Calculated properties

1. a-AlHfZrON (16.3 at.% Al, 14.4 at.% Hf, 9.2 at.% Zr, 37.3 at.% O and 22.9 at.% N): r2SCAN with HSE06's shift (remark: a learned potential made the glass) calculated Tauc bandgap E_g 3.70 eV, index of refraction at 633 nm 2.239
2. amorphous Hf56Si37Al7 oxide: r2SCAN with HSE06's shift (remark: a learned potential made the glass) calculated Tauc bandgap E_g 5.88 eV, index of refraction at 633 nm 1.825
3. a-Al-Sc-O (cation ratio Al:Sc = 72:28): r2SCAN with HSE06's shift (remark: a learned potential made the glass) calculated Tauc bandgap E_g 5.90 eV, index of refraction at 633 nm 1.801
4. amorphous niobium tantalum titanium oxide (Ta/(Nb+Ta+Ti) = 0.3, Ti/(Nb+Ta+Ti) = 0.27): r2SCAN with HSE06's shift (remark: a learned potential made the glass) calculated Tauc bandgap E_g 4.26 eV, index of refraction at 633 nm 2.189
5. amorphous tantalum zirconium silicon barium oxide (Zr/(Ta+Zr+Si+Ba) = 0.27, Si/(Ta+Zr+Si+Ba) = 0.06, Ba/(Ta+Zr+Si+Ba) = 0.05): r2SCAN with HSE06's shift (remark: a learned potential made the glass) calculated Tauc bandgap E_g 4.84 eV, index of refraction at 633 nm 2.059
6. amorphous zirconium lanthanum oxide (Zr0.85La0.15O1.925): r2SCAN with HSE06's shift (remark: a learned potential made the glass) calculated Tauc bandgap E_g 5.15 eV, index of refraction at 633 nm 2.155
7. a-La-Al-O (cation ratio La:Al = 75:25): r2SCAN with HSE06's shift (remark: a learned potential made the glass) calculated Tauc bandgap E_g 5.15 eV, index of refraction at 633 nm 1.993
8. amorphous Ge35S65: r2SCAN with HSE06's shift (remark: a learned potential made the glass; this method failed a lab check: Tauc gap, between like materials) calculated Tauc bandgap E_g 2.38 eV